Calculated properties

When Na₂S [No. 136] is calculated with DFT-HSE06, the formation enthalpy is -1.07 eV per atom. In the lab, Na2S (Fm-3m) shows a formation enthalpy of -369 kJ/mol.